Crystal & System & Theory & Remark & Result \\
\hline
α-cristobalite SiO2(101) with 4.9 single silanols per nm² & reaction O-Hf(NEtMe)3* + N2H4 → O-Hf(NEtMe)2(NHNH2)* + HNEtMe (co-reactant's ligand exchange; following O-H* + Hf(NEtMe)4 → O-Hf(NEtMe)3* + HNEtMe; the grafted Hf is bonded to one O and one OH of the surface), 1.63 nm² cell & r2SCAN+rVV10 & not checked against measurements & adsorption energy of the reactant before it reacts (negative values mean binding) -1.11 eV; energy change from the separated reactants to the separated products, at the energetically preferred site found -0.28 eV \\
4H-SiC(000$\bar{1}$) with bilayer-height steps and H termination away from the reaction site & reaction SiH3CH3(g) → SiH2CH3* + H* (dissociative adsorption) at two neighbouring atoms of a step's edge (bare Si and bare Si), 2.62 nm² surface cell & r2SCAN+rVV10 & not checked against measurements; a structure isn't fully relaxed; its electronic state is in doubt & adsorption energy of the reactant before it reacts (negative values mean binding) -0.26 eV; overall reaction energy, from the separated reactants to the product -2.91 eV \\